At the HSE06 on r2SCAN+rVV10 geometries level, a free-standing (110) film of 8 cation layers cut from polar orthorhombic (Pca21) HfO2 (polar axis c, at +3% biaxial strain, bare) (remark: this method missed its lab check; the k-mesh can miss a band edge) shows an ionisation energy I from bulk E_v (mean of top and bottom faces) of 6.91 eV.
At the r2SCAN+rVV10 level, an isolated slab with 8 metal-atom layers built from bulk P42/nmc ZrO2 in the (100) orientation (Miller indices referred to a 3.6 × 3.6 × 5.2 Å cell, under +3% biaxial strain, clean surfaces) (remark: not checked against measurements; the film left that phase as it relaxed, and what it became depends on the search; the k-mesh can miss a band edge) shows an ionisation potential averaged over the two faces of 6.19 eV, an EA (average of both surfaces) of 2.00 eV and a calculated energy band gap (counting any surface states) of 4.2 eV.
At the one-shot HSE06 on r2SCAN+rVV10 orbitals and geometries level, a free-standing (010) slab of nonpolar orthorhombic (Pbcn) Hf0.5Zr0.5O2 with 4 cation layers (orientation given in the axes of a 4.9 × 5.7 × 5.2 Å cell, Hf planes alternating with Zr planes, both faces clean) (remark: this method missed its lab check; the k-mesh can miss a band edge) shows an E_vac − E_VBM(bulk) on the side with the higher vacuum level of 8.74 eV and an ionisation energy I from bulk E_v at the face with lower E_vac of 8.57 eV.